Within DFT (PBEsol), a neutral H interstitial defect (H_i) in InNaK2P2 (space group C2/c, #15) (24-atom host supercell) is found to have a maximum displacement of a host atom from its unrelaxed position of 0.159 Å.